Simulation summary

r²SCAN gives YPtAuZn in R3m a unscreened plasma energy of free electrons of 5.96 eV, a least unscreened plasma energy over polarisations of 4.26 eV, a lowest plasmon of 12.30 eV, a plasmonic quality −ε1/ε2 at 633 nm of 0.78, a sunlight absorbed by an opaque piece of 34 % and a daylight through a 10 nm film of 38 %.
r²SCAN gives Mg3Ag2Al4 in C2/m a unscreened plasma energy of free electrons of 5.08 eV, a least unscreened plasma energy over polarisations of 4.44 eV, a lowest plasmon of 12.23 eV, a plasmonic quality −ε1/ε2 at 633 nm of 0.87, a sunlight absorbed by an opaque piece of 23 % and a daylight through a 10 nm film of 16 %.
r²SCAN predicts that Zr2TaPt in P4/mmm has a unscreened plasma energy of free electrons of 5.47 eV, a least unscreened plasma energy over polarisations of 4.34 eV, a lowest plasmon of 17.98 eV, a plasmonic quality −ε1/ε2 at 633 nm of 0.38, a sunlight absorbed by an opaque piece of 35 % and a daylight through a 10 nm film of 20 %.
r²SCAN predicts that NbRuPd in Cmcm has a unscreened plasma energy of free electrons of 4.42 eV, a least unscreened plasma energy over polarisations of 2.64 eV, a lowest plasmon of 11.02 eV, a sunlight absorbed by an opaque piece of 39 %, a daylight through a 10 nm film of 10 % and a width of hyperbolic range of 0.00 eV.
r²SCAN gives Au7InGe2 in I4/mmm a unscreened plasma energy of free electrons of 6.97 eV, a least unscreened plasma energy over polarisations of 6.61 eV, a lowest plasmon of 11.01 eV, a plasmonic quality −ε1/ε2 at 633 nm of 1.3, a sunlight absorbed by an opaque piece of 24 % and a daylight through a 10 nm film of 31 %.
r²SCAN predicts that YScPtAu in F-43m has a unscreened plasma energy of free electrons of 5.95 eV, a lowest plasmon of 12.13 eV, a plasmonic quality −ε1/ε2 at 633 nm of 0.67, a sunlight absorbed by an opaque piece of 38 %, a daylight through a 10 nm film of 56 % and a mean interband ε2 from 800 to 2500 nm of 13.
r²SCAN gives HfNb2Mo in Immm a unscreened plasma energy of free electrons of 6.01 eV, a least unscreened plasma energy over polarisations of 5.31 eV, a lowest plasmon of 10.44 eV, a plasmonic quality −ε1/ε2 at 633 nm of 0.03, a sunlight absorbed by an opaque piece of 36 % and a daylight through a 10 nm film of 20 %.
r²SCAN+rVV10 predicts that In6SnBi2 in C2/m has a unscreened plasma energy of free electrons of 5.98 eV, a least unscreened plasma energy over polarisations of 5.13 eV, a lowest plasmon of 11.71 eV, a plasmonic quality −ε1/ε2 at 633 nm of 1.2, a sunlight absorbed by an opaque piece of 19 % and a daylight through a 10 nm film of 14 %.
r²SCAN predicts that SrAu9Al3 in C2/m has a unscreened plasma energy of free electrons of 4.98 eV, a least unscreened plasma energy over polarisations of 4.73 eV, a plasmonic quality −ε1/ε2 at 633 nm of 0.99, a sunlight absorbed by an opaque piece of 27 %, a daylight through a 10 nm film of 28 % and a width of hyperbolic range of 0.00 eV.
r²SCAN gives WMo8 in I4/mmm a unscreened plasma energy of free electrons of 8.13 eV, a least unscreened plasma energy over polarisations of 8.07 eV, a lowest plasmon of 11.13 eV, a sunlight absorbed by an opaque piece of 34 %, a daylight through a 10 nm film of 14 % and a width of hyperbolic range of 0.00 eV.
r²SCAN gives CaMgAgGe2 in I-4m2 a unscreened plasma energy of free electrons of 4.47 eV, a least unscreened plasma energy over polarisations of 3.98 eV, a lowest plasmon of 13.96 eV, a sunlight absorbed by an opaque piece of 52 %, a daylight through a 10 nm film of 29 % and a width of hyperbolic range of 0.23 eV.
r²SCAN gives Zr2Ga2Al in Fdd2 a unscreened plasma energy of free electrons of 3.33 eV, a least unscreened plasma energy over polarisations of 2.66 eV, a lowest plasmon of 16.16 eV, a sunlight absorbed by an opaque piece of 47 %, a daylight through a 10 nm film of 25 % and a width of hyperbolic range of 0.00 eV.
r²SCAN predicts that YZrP in I4/mmm has a unscreened plasma energy of free electrons of 3.72 eV, a least unscreened plasma energy over polarisations of 2.46 eV, a lowest plasmon of 16.66 eV, a sunlight absorbed by an opaque piece of 46 %, a daylight through a 10 nm film of 32 % and a width of hyperbolic range of 0.00 eV.
r²SCAN predicts that GaSn2Ge in I-42d has a unscreened plasma energy of free electrons of 4.32 eV, a least unscreened plasma energy over polarisations of 4.17 eV, a lowest plasmon of 13.68 eV, a sunlight absorbed by an opaque piece of 54 %, a daylight through a 10 nm film of 47 % and a width of hyperbolic range of 0.00 eV.
r²SCAN predicts that VFeRuSi in F-43m has a unscreened plasma energy of free electrons of 2.75 eV, a lowest plasmon of 21.06 eV, a sunlight absorbed by an opaque piece of 44 %, a daylight through a 10 nm film of 15 % and a mean interband ε2 from 800 to 2500 nm of 31.
r²SCAN gives Ti3InCN in P-3m1 a unscreened plasma energy of free electrons of 2.51 eV, a least unscreened plasma energy over polarisations of 1.33 eV, a lowest plasmon of 14.34 eV, a sunlight absorbed by an opaque piece of 45 %, a daylight through a 10 nm film of 23 % and a width of hyperbolic range of 0.00 eV.